First-principles data

1. BST50 [R-3m], 2 + 2 superlattice: r2SCAN+rVV10 calculated electronic band gap 2.10 eV [lab value: Ba0.5Sr0.5TiO3 (alloy, Pm-3m): optical gap = 3.96 eV (film)]
2. cubic AlLaO3 [Pm-3m]: GW (G₀W₀@PBEsol) calculated electronic band gap 4.84 eV [lab value: AlLaO3 (amorphous): band gap = 5.6 eV]